Simulation summary

interstitial Ga in amorphous Zn2SiO4, q = +3 e, Fermi level in mid-gap, arithmetic mean over the global-minimum sites of the cells by r²SCAN (remark: not checked against measurements; a learned potential made the glass) → solution energy (against bulk Ga) -1.46 eV, solution energy (against a free Ga atom) -4.30 eV